Calculated properties

bare Si(100)-p(2×2) buckled-dimer surface, etch step (*Si)2(*SiF)SiF → the surface without it + SiF2(g) (SiF2 leaving, with its neighbour's F; once the site has reacted with 1 F2), 1.18 nm² cell by r2SCAN+rVV10 (remark: it's only for a move to another site; its electronic state is in doubt; the saddle may be that of another motion) => zero-point-energy contribution to the activation barrier -0.11 eV